Calculations on a neutral Ba vacancy in BaIr2Sn2 [I4/mmm] (25-atom cell) with r2SCAN yield an average nearest-neighbor outward relaxation at the defect site of 0.001 Å and a largest displacement of a host atom of 0.116 Å.

Calculations on B6Y [#221] with r2SCAN yield a mean density of states in a window of roughly ±0.2 eV centred on EF of 0.120 states/eV per atom.